{"compound": "rock-salt hafnium nitride", "space_group": "Fm-3m", "method": "RPBE", "remark": "not checked against measurements", "ballistic conductance per unit area across the (001) plane [×10¹⁵ S/m²]": 1.04, "ballistic conductance per unit area across the (110) plane [×10¹⁵ S/m²]": 1.13, "ballistic conductance per unit area across the (111) plane [×10¹⁵ S/m²]": 1.16, "⟨G/A⟩ in the ballistic limit, averaged over all plane normals [×10¹⁵ S/m²]": 1.12}
{"compound": "orthorhombic YPd2Ge (yttrium palladium germanide)", "space_group": "Pnma", "system": "DFT structure at the r2SCAN level, a axis longest and c shortest", "method": "r²SCAN+SOC", "ballistic conductance per unit area across the (001) plane [×10¹⁵ S/m²]": 0.177, "ballistic conductance per unit area across the (100) plane [×10¹⁵ S/m²]": 0.219, "ballistic conductance per unit area across the (010) plane [×10¹⁵ S/m²]": 0.290, "ballistic conductance per unit area across the (110) plane [×10¹⁵ S/m²]": 0.247, "ballistic conductance per unit area across the (101) plane [×10¹⁵ S/m²]": 0.198, "ballistic conductance per unit area across the (011) plane [×10¹⁵ S/m²]": 0.223}
{"compound": "LuNiGe", "space_group": "Pnma", "system": "r2SCAN structure, axes b < a < c", "method": "GGA-PBEsol", "ballistic conductance per unit area across the (001) plane [×10¹⁵ S/m²]": 0.357, "ballistic conductance per unit area across the (100) plane [×10¹⁵ S/m²]": 0.435, "ballistic conductance per unit area across the (010) plane [×10¹⁵ S/m²]": 0.606, "ballistic conductance per unit area across the (110) plane [×10¹⁵ S/m²]": 0.555, "ballistic conductance per unit area across the (101) plane [×10¹⁵ S/m²]": 0.405, "ballistic conductance per unit area across the (011) plane [×10¹⁵ S/m²]": 0.560}
{"compound": "tetragonal lutetium tetraboride", "space_group": "P4/mbm", "system": "geometry optimized at the r²SCAN level", "method": "r²SCAN+SOC", "ballistic conductance per unit area across the (001) plane [×10¹⁵ S/m²]": 0.357, "ballistic conductance per unit area across the (100) plane [×10¹⁵ S/m²]": 0.214, "ballistic conductance per unit area across the (110) plane [×10¹⁵ S/m²]": 0.208, "ballistic conductance per unit area across the (101) plane [×10¹⁵ S/m²]": 0.322, "ballistic conductance per unit area across the (111) plane [×10¹⁵ S/m²]": 0.299}
{"compound": "cubic Li-Ag-In compound Li2AgIn", "space_group": "F-43m", "method": "HSE06", "remark": "not checked against measurements", "ballistic conductance per unit area across the (001) plane [×10¹⁵ S/m²]": 0.778, "ballistic conductance per unit area across the (110) plane [×10¹⁵ S/m²]": 0.755, "ballistic conductance per unit area across the (111) plane [×10¹⁵ S/m²]": 0.780, "⟨G/A⟩ in the ballistic limit, averaged over all plane normals [×10¹⁵ S/m²]": 0.771}
{"compound": "fluorite-type AuGa2", "system": "geometry optimized at the r²SCAN level", "method": "r²SCAN+SOC", "ballistic conductance per unit area across the (001) plane [×10¹⁵ S/m²]": 0.650, "ballistic conductance per unit area across the (110) plane [×10¹⁵ S/m²]": 0.661, "ballistic conductance per unit area across the (111) plane [×10¹⁵ S/m²]": 0.689}
{"compound": "orthorhombic La-Sn compound LaSn", "space_group": "Cmcm", "system": "r2SCAN-relaxed structure, c < a < b", "method": "r²SCAN", "ballistic conductance per unit area across the (001) plane [×10¹⁵ S/m²]": 0.523, "ballistic conductance per unit area across the (100) plane [×10¹⁵ S/m²]": 0.151, "ballistic conductance per unit area across the (010) plane [×10¹⁵ S/m²]": 0.245, "ballistic conductance per unit area across the (110) plane [×10¹⁵ S/m²]": 0.166, "ballistic conductance per unit area across the (101) plane [×10¹⁵ S/m²]": 0.392, "ballistic conductance per unit area across the (011) plane [×10¹⁵ S/m²]": 0.493}
{"compound": "B2 LuMg", "system": "geometry optimized at the r²SCAN level", "method": "GGA-PBEsol", "ballistic conductance per unit area across the (001) plane [×10¹⁵ S/m²]": 0.691, "ballistic conductance per unit area across the (110) plane [×10¹⁵ S/m²]": 0.733, "ballistic conductance per unit area across the (111) plane [×10¹⁵ S/m²]": 0.696}
{"compound": "hexagonal Li-Pt compound LiPt", "space_group": "P-6m2", "system": "geometry optimized at the r²SCAN level", "method": "r²SCAN+SOC", "ballistic conductance per unit area across the (0001) plane [×10¹⁵ S/m²]": 0.218, "ballistic conductance per unit area across the (10-10) plane [×10¹⁵ S/m²]": 0.817, "ballistic conductance per unit area across the (11-20) plane [×10¹⁵ S/m²]": 0.874, "ballistic conductance per unit area across the (10-11) plane [×10¹⁵ S/m²]": 0.730}
{"compound": "Ir2P", "space_group": "Fm-3m", "method": "LAK", "remark": "not checked against measurements; the lattice has imaginary phonons at 295 K in one or more functionals", "ballistic conductance per unit area across the (001) plane [×10¹⁵ S/m²]": 0.795, "ballistic conductance per unit area across the (110) plane [×10¹⁵ S/m²]": 0.825, "ballistic conductance per unit area across the (111) plane [×10¹⁵ S/m²]": 0.846, "⟨G/A⟩ in the ballistic limit, averaged over all plane normals [×10¹⁵ S/m²]": 0.820}
{"compound": "tetragonal SrCu2Sb2 (strontium copper antimonide)", "space_group": "P4/nmm", "system": "geometry optimized at the r²SCAN level", "method": "r²SCAN+SOC", "ballistic conductance per unit area across the (001) plane [×10¹⁵ S/m²]": 0.157, "ballistic conductance per unit area across the (100) plane [×10¹⁵ S/m²]": 0.476, "ballistic conductance per unit area across the (110) plane [×10¹⁵ S/m²]": 0.415, "ballistic conductance per unit area across the (101) plane [×10¹⁵ S/m²]": 0.443, "ballistic conductance per unit area across the (111) plane [×10¹⁵ S/m²]": 0.403}
{"compound": "cementite-type PPd3", "system": "r2SCAN-relaxed structure, c < a < b", "method": "r²SCAN", "ballistic conductance per unit area across the (001) plane [×10¹⁵ S/m²]": 0.446, "ballistic conductance per unit area across the (100) plane [×10¹⁵ S/m²]": 0.441, "ballistic conductance per unit area across the (010) plane [×10¹⁵ S/m²]": 0.389, "ballistic conductance per unit area across the (110) plane [×10¹⁵ S/m²]": 0.442, "ballistic conductance per unit area across the (101) plane [×10¹⁵ S/m²]": 0.434, "ballistic conductance per unit area across the (011) plane [×10¹⁵ S/m²]": 0.427}